Computed values

diffusion of Re along the fcc Ir Σ5 (310)[001] symmetric tilt GB by RPBE (remark: the same calculation in r2SCAN missed its lab check) → substitutional rhenium energy relative to the most stable rhenium state there 0.00 eV, ΔE(Re_Ir–V_Ir) vs. the lowest-energy Re configuration there 1.29 eV, energy difference between the Re interstitial or interstitialcy and the most stable state of Re there 1.71 eV